Simulation summary

formula; space group; case; functional; remark; substitution energy [eV]
TlK2AsCl6; R3, rhombohedral; substitutional rubidium impurity at the potassium site (site 1 of 2), site fraction 1/6; LDA; doubtful: it includes the strain energy of another functional's geometry; -0.11
BaSb2B2O7; #155; As_Sb center, sublattice concentration 1/8; HSE06; -; -0.21
germanium(IV) nitride; #159; Re_Ge center (site 2 of 2), sublattice concentration 1/12; HSE06; doubtful: two programs disagree under PBEsol; 3.11
Ba2IrAgN; #123; C_N center, sublattice concentration 1/6; r2SCAN+D3(BJ)-ATM+SOC; doubtful: it includes the strain energy of another functional's geometry; 1.43
C15 Laves phase BaPt2; -; Fe_Pt center, sublattice concentration 1/16; LDA; doubtful: it includes the strain energy of another functional's geometry; 2.07
4H-tin(IV) sulfide; -; Zn_Sn center, sublattice concentration 1/8; r2SCAN+rVV10; -; 2.23
cubic strontium scandate; Fd-3m; scandium-site mercury, 1 in 8; PET-OMat-S (machine-learned potential); -; 9.06
Hf2Zr4CN5; Pmmm; As substituting for N (site 1 of 3), 1 in 20; HSE06; -; 4.58
MgScNi4; #216; Zn_Ni center, sublattice concentration 1/16; r2SCAN; -; -0.04
Ta3AlC2 MAX phase; -; Mo_Ta center (3-fold site), sublattice concentration 1/24; HSE06; -; 1.06
HfZrAl4; #216; W_Zr center, sublattice concentration 1/4; r2SCAN; -; 2.34
Mo3Co3Al2; #155; In_Al center, sublattice concentration 1/8; r2SCAN+SOC; doubtful: it includes the strain energy of another functional's geometry; 1.16
Pd4Cu3As; #139; Ga_As center, sublattice concentration 1/4; N12; doubtful: it includes the strain energy of another functional's geometry; -1.14
1T-tin(IV) selenide; #164; W_Sn center, sublattice concentration 1/9; PET-OMat-S (machine-learned potential); doubtful: it includes the strain energy of another functional's geometry; 0.56
Tl3BS3; P21/m; As substituting for S (site 2 of 2), 1 in 12; HSE06; doubtful: it includes the strain energy of another functional's geometry; 2.38
Ti2V2GeSi; P4mm; Hf substituting for V, 1 in 8; SG4; doubtful: it includes the strain energy of another functional's geometry; 0.80
Zr5Mo; #123; Mn_Zr center (next to 4 Mo and 9 Zr), sublattice concentration 1/20; MACE-MPA-0 (machine-learned potential); -; 0.49
WMoAl2N4; #156; C_N center (next to 4 Al), sublattice concentration 1/16; N12; doubtful: it includes the strain energy of another functional's geometry; 4.30
TaWMo2Se8; #44; Ga_Mo center, sublattice concentration 1/4; r2SCAN+D3(BJ)-ATM; -; 3.80
fluorite-type PtSn2; Fm-3m; Re substituting for Sn, 1 in 16; HSE06; doubtful; 2.92
B6C; #166; Ge_B center (next to 1 C), sublattice concentration 1/48; HSE06; -; 2.94
Sr2Ag4SbAs3; #21; Sn_As center (8-fold site), sublattice concentration 1/9; PET-MAD-S 1.6 (machine-learned potential); -; -0.12
Ti5Ge3; #162; Sb_Ge center, sublattice concentration 1/18; PBEsol; -; 0.72
Sr2MgRh4Ge3; #21; Ga_Ge center (4-fold site), sublattice concentration 1/9; PET-OMat-S (machine-learned potential); -; 0.07